Simulation summary

Q: What does HSE06 give for wurtzite-derived ZnSiN2 (temperature: 300)?
A: The HSE06 BTE lattice thermal conductivity κ_L in the best-conducting direction at 300 K is 61.07 W/m-K, the average lattice thermal conductivity without isotope scattering at 300 K from the Boltzmann transport equation using HSE06 is 56.67 W/m-K, the four-phonon scattering rate normalized to the total rate for heat-carrying phonons at 300 K (BTE at the HSE06 level) is 3.4 %, the Λ_50 at 300 K (phonon BTE, HSE06) is 693.7 nm, the lattice thermal conductivity along the a axis at 300 K from the Boltzmann transport equation with HSE06 is 51.24 W/m-K and the phononic thermal conductivity κ_ph parallel to the crystallographic b axis at 300 K from the BTE at the HSE06 level is 52.09 W/m-K.

Q: What does r²SCAN+rVV10, from the Fermi surface give for HfSiAs (P4/nmm, no. 129)?
A: The average plasma frequency ω_p is 5.28 eV.

Q: What does r²SCAN+rVV10 give for Y3Ge2 (P4/mbm, no. 127)?
A: The V/N is 24.3 Å^3/atom.

Q: What does r²SCAN+rVV10 give for LaCO (C2/m, no. 12)?
A: The maximum M_2 (longitudinal acoustic mode) is 5.52 10⁻¹⁵ s³/kg, the max. Brillouin FOM (n⁷p²/ρv) is 409.9 10⁻⁹ m² s/kg and the mean refractive index change per unit pressure is 5.54 10⁻³ per GPa.

Q: What does HSE06 give for TlCuTiSe3 (P2_1/m, no. 11)?
A: The magnetic moment per atom is 0.00 μ_B/atom.

Q: What does r2SCAN give for ScMn6Sn6 (P6/mmm)?
A: The modulus of rigidity is 50 GPa and the Young's modulus is 119 GPa.

Q: What does r2SCAN give for Ni7PdGe8(10-1) surface (P-1, no. 2) (spin-restricted)?
A: The E_surf is 1.41 J/m².

Task: estimate the r2SCAN result for Y4Ni3Ge (Pmm2, no. 25).
Answer: calculated band-gap energy 0.00 eV

Task: estimate the r²SCAN0, of the electrons alone, at long wavelengths result for monoclinic La2SiO5.
Answer: birefringence δ 0.036 and RI 1.823
As measured, it has a refractive index of 1.875 (at 589 nm, greatest principal value).

Q: What does r²SCANh give for LiMgBN2 (I-4m2, no. 119)?
A: The heat of formation is -1.08 eV per atom.

Q: What does r2SCAN give for SrLaZnRuO6(311) surface (F-43m, no. 216) (remark: perhaps lowered by a distortion)?
A: The E_surf is 1.27 J/m².

Task: estimate the r2SCAN result for Zr8O3N(10-1) surface (P2/m, no. 10).
Answer: work function φ 3.36 eV